r2SCAN+rVV10 predicts that amorphous Hf92Si8 oxide (remark: a learned potential made the glass; this method failed its lab check; its conductivities tend to be low) has a Allen-Feldman thermal conductivity (100 K) of 0.395 W/(m K), a Allen-Feldman thermal conductivity (150 K) of 0.543 W/(m K), a Allen-Feldman thermal conductivity (200 K) of 0.656 W/(m K), a Allen-Feldman thermal conductivity (250 K) of 0.739 W/(m K), a Allen-Feldman thermal conductivity (400 K) of 0.875 W/(m K) and a Allen-Feldman thermal conductivity (500 K) of 0.918 W/(m K).
r2SCAN+rVV10 predicts that Si0.89Al0.11O0.99N0.63 glass (remark: a learned potential made the glass; this method failed its lab check; its conductivities tend to be low) has a Allen-Feldman thermal conductivity (100 K) of 0.464 W/(m K), a Allen-Feldman thermal conductivity (150 K) of 0.710 W/(m K), a Allen-Feldman thermal conductivity (200 K) of 0.894 W/(m K), a Allen-Feldman thermal conductivity (250 K) of 1.03 W/(m K), a Allen-Feldman thermal conductivity (400 K) of 1.28 W/(m K) and a Allen-Feldman thermal conductivity (500 K) of 1.36 W/(m K).